Calculated properties

U2SbN2 [I4/mmm]
functional: r²SCAN
magnetic moment: 0.60 μB/atom

ZnI2 (zinc iodide) [P6_3mc]
functional: r2SCAN+D4
density: 4.88 g/cm³
energy above competing phases: 156 meV/atom
experimental value: ZnI2 (hexagonal): density 4.74 g/cm³

K2CoVO4(OH) [Cc]
functional: r2SCAN+U
volume: 15.4 Å³/atom

BeSiO3 [Aem2]
functional: r²SCAN
electronic permittivity by r2SCAN: 2.54

AlSbO3 [P-31c]
functional: r2SCAN+rVV10
bulk modulus: 49 GPa

SnO (tin monoxide) [Pca2_1]
functional: r2SCAN+rVV10
density: 5.88 g/cm³
energy above competing phases: 59 meV/atom
cohesive energy: 4.56 eV/atom
experimental value: SnO (P4/nmm): density 6.45 g/cm³ (given as specific gravity), cohesive energy 837.1 kJ/mol (atomisation enthalpy at 298 K)

scheelite-type thallium pertechnetate
functional: r²SCAN
volume: 17.9 Å³/atom

pyrochlore bismuth pyrotitanate
functional: r²SCAN
computed band gap: 3.06 eV
experimental value: band gap 3.0 eV

NaCl3 [Cmcm]
functional: r²SCAN
density: 2.06 g/cm³
energy above competing phases: 51 meV/atom
cohesive energy: 2.29 eV/atom

Rb2Al2Sb2O7 [P-3m1]
functional: r²SCAN
magnetic moment: 0.00 μB/atom

MgNiSi [P4_122], without spin polarization
functional: r²SCAN
bulk modulus: 127 GPa

AgFe2VO6 [C2]
functional: PBE
magnetic moment: 0.00 μB/atom